At the PET-OMAD-S (machine-learned potential) level, C2SiTi (#156) shows a heat of formation of -0.10 eV/atom.
According to DFT-HSE06, GaGeP (#156) (sheared by +1.5% between the [0001] and [11-20] axes) has a lowest zone-centre optic mode frequency (negative when imaginary) of 66.74 cm-1.